Compound; System; Theory; Remark; Apparent carrier density from the size of the mean Hall coefficient at 295 K [×10²² cm⁻³]; Hall mobility at 295 K per nm of mean free path [cm²/(V s)]
C14 Laves phase Re2Zr; r2SCAN structure; HSE06 + Boltzmann transport with a constant mean free path; the same calculation in r2SCAN missed its lab check; 9.91; 0.524